DFT results

mackinawite (FeS) (space group P4/nmm) by r²SCAN+rVV10 -> m$_e$* 1.50 m_e
V$_2$TiB$_6$ (space group P6/mmm) by DFT-r2SCAN -> principal component of the electric field gradient at the titanium site 0.89 ×10²¹ V/m², Ti-site field-gradient asymmetry parameter 0.00, Ti quadrupolar coupling magnitude 5.29 MHz, highest-frequency Ti NQR line 1.13 MHz, principal component of the electric field gradient at the vanadium site 2.33 ×10²¹ V/m², V-site field-gradient asymmetry parameter 0.00